crystal & space group & system & theory & remark & result \\
\hline
orthorhombic Au₅Pd₄ & Immm, orthorhombic & (0 1 0) slab, 8.5 Å thick layer & DFT (r2SCAN) & - & average DOS within approximately ±0.2 eV of the Fermi level 0.766 states/eV per atom \\
cubic Mg₄Se₃O & Pm3̄m, cubic & - & vdW-DF2 & doubtful: the cell and its end members may not have kept one structure & excess enthalpy over a mechanical mixture of Fm3̄m MgO and Fm3̄m MgSe 345.1 meV per atom \\
Rh4NiZn & C2/m & (010) surface, 11.8 Å film & DFT-LDA & - & average DOS within approximately ±0.2 eV of the Fermi level 1.684 states/eV per atom \\
orthorhombic Sn₃Pd₂RhYLa₂ & Amm2, orthorhombic & - & DFT (r2SCAN) & - & cell volume per atom 23.0 Å^3/atom \\
rhombohedral Cu₂RhBa & R3m, rhombohedral & (112̄0) slab, 8.6 Å thick layer & HSEsol+SOC & - & computed energy band gap 0.00 eV \\
TiCuSb & I4/mmm & (001) surface, 6.7 Å film & DFT (r2SCAN) & - & surface energy 0.82 J m⁻² \\
orthorhombic TlMnCl₃ (thallium manganese trichloride) & Pnma, orthorhombic & - & DFT (r2SCAN) & - & cell volume per atom 25.3 Å^3/atom \\
tetragonal ZnRh₅W₄ & P4/mmm, tetragonal & (1 1 0) slab, 3.9 Å thick layer & DFT (r2SCAN) & - & average DOS within approximately ±0.2 eV of the Fermi level 0.845 states/eV per atom \\